First-principles data

PBEsol on r²SCAN geometries predicts that Al on Ru's site in amorphous Ru80P20 (mean over sites) (remark: the same calculation in r2SCAN missed its lab check; a learned potential made the glass; sites were chosen for an easy hop of the host's atom) has a ΔQ relative to Ru self-diffusion (ΔEm − Eb, vacancy mechanism, Eb > 0 for attraction) of -0.77 eV.
r²SCAN gives an In atom (bonded to 5 O; 3.63 Å from the defect) at interstitial H (charge +1; as a hydroxyl; nearest metals Zn at 2.5 Å, In at 2.6 Å, In at 2.6 Å, In at 2.7 Å and Ga at 2.9 Å) in a-InGaZnO₄ at a low density of 5.53 g/cm³ (remark: not checked against measurements; a learned potential made the glass; without the cell's charged background, about 0.2 eV higher per unit of positive charge; with the core hole its sign may differ) an initial-state ΔBE(In 1s) vs. the In mean in the defect-free film of -0.05 eV and a change in the atom's initial-state In 1s binding energy on introducing the defect of 0.05 eV.
rev-vdW-DF2 gives the reaction Al(dmap)I* → AlI* + dmap* on Al/Ni-terminated NiAl(110) (dmap: 1-dimethylamino-2-propoxide) a breaking Al-N bond distance at the TS of 3.33 Å, a magnitude of the imaginary vibrational wavenumber at the saddle point, slab kept rigid of 46 cm-1, a net adsorbate charge at the transition state from Bader analysis of -0.31 e and a zero-point energy correction to the forward activation energy of -0.07 eV.
PBE0-D3(BJ) predicts that the gas-phase reaction Pd(dmap)2 + H2O → Pd(OH)(dmap) + Hdmap (dmap: 1-dimethylamino-2-propoxo) has an absolute wavenumber of the transition state's imaginary normal mode of 608 cm-1, a transition-state O-H bond length (bond being broken) of 1.241 Å, a transition-state Pd-O bond length (bond being broken) of 2.420 Å, an interatomic distance between oxygen and hydrogen in the transition state, for the bond that forms of 1.162 Å and an interatomic distance between palladium and oxygen in the transition state, for the bond that forms of 2.391 Å.
r²SCAN gives Ni interstitial migration in hexagonal La₂O₃ [P3̄m1] (path: the lowest for long-range travel within one plane, charge 0) (remark: not checked against measurements) a lowest principal component of the activation elastic dipole tensor, transition state minus the orientation average of the ground state (positive if the crystal expands) of -9.0 eV, an intermediate principal component of the activation elastic dipole, saddle point minus orientation-averaged ground state (positive if it expands the crystal) of -7.1 eV and a largest principal value of the saddle-point elastic dipole tensor relative to the orientationally averaged ground-state dipole tensor (positive for lattice expansion) of 1.2 eV.
r²SCAN+rVV10//rev-vdW-DF2 predicts that SiH₃SiH₂ on the Si-precovered (16.9 atoms nm⁻²), Si-terminated tetragonal MoSi₂(112) surface (1.24 nm² surface supercell) (remark: the same calculation in rev-vdW-DF2 missed its lab check on clean surfaces; the surface itself rearranges; the layer rearranges into a lower form than its reference; the layer has a lower arrangement that the search missed) has a formation energy ΔEf with respect to gaseous SiH₄ and H₂ of -1.08 eV and a change in adsorption energy relative to the clean surface (positive = weaker binding) of -0.12 eV.
r²SCAN+rVV10 predicts that the band of the antisymmetric N-C stretch of CH3 bonded to N (mixed with the rock of CH3 bonded to N; the higher in wavenumber of 2 such; one mode per cell) at the reacting site before the step O-Hf(C5H5)(NMe2)2* → O-HfH(C5H5)(NMe2)* + MeN=CH2 (earlier: HfCp(NMe2)3 binds at O-H and loses NMe2 as HNMe2) on hydroxylated (101) face of α-cristobalite SiO₂ with 4.9 OH nm⁻² present as single silanols (1.6 nm² supercell) (remark: not checked against measurements) has an IIR per cell (E ⊥ surface) of 14 km/mol.
DFT-LDA predicts that wurtzite Al₀.₇₅Sc₀.₂₅N containing 8.33 at.% indium relative to total cations (σ = 0, Al₃₂Sc₁₂In₄N₄₈ SQS (one configuration), lowest path found for P reversal of 48 f.u., no constraint on the path) (remark: not checked against measurements) has a polarization switching barrier of 75.5 meV per formula unit.
transition-state theory on CCSD(T)//PBE0-D3(BJ) gives the gas-phase reaction GaH2(NEtMe) → GaH2(NHMe) + C2H4 (remark: not checked against measurements) a log10 of the high-pressure-limit rate constant in s⁻¹ at 200 °C of -20.3, a log10 of the high-pressure-limit rate constant in s⁻¹ at 300 °C of -14.4 and a log10 of the high-pressure-limit rate constant in s⁻¹ at 400 °C of -10.3.
ωB97M-V//r²SCAN+rVV10 predicts that SiCl4 adsorbed on bare β-Ga2O3(010) (coverage 0.73 per nm², intact) (remark: not checked against measurements; the surface is metastable, as it has a lower form; at best metastable, as a reacted form is lower in r2SCAN+rVV10) has an adsorption energy, defined as E(adsorbate/surface) − E(surface) − E(free adsorbate) of -2.26 eV.
transition-state theory on r²SCAN+rVV10 gives the reaction O-H* + MoO2Cl2 → O-MoO2Cl* + HCl at a full inhibitor layer of hexanethiol (bound by HexSH + OH* → C6H13S* + H2O; 4.5 per nm²) on a-Al₂O₃ (7.2 OH/nm²) (supercell area 1.11 nm², p_gas = 10 Pa) (remark: not checked against measurements; one patch of a glass that a learned potential made; the slab has a lower form; with estimated vibrations) a log10(A / s⁻¹) for the reaction from the adsorbed state at 400 °C of 13.2 and a log10[k(400 °C)/s⁻¹] for the adsorbed precursor state reacting of 1.7.
DD-RSH-CAM gives the Alᵢ defect in monoclinic HfO₂ (remark: a lower state may be missing; this method missed its lab check) a (3+/1+) CTL above the VBM of 5.18 eV and a (3+/1+) CTL below the CBM of 1.60 eV.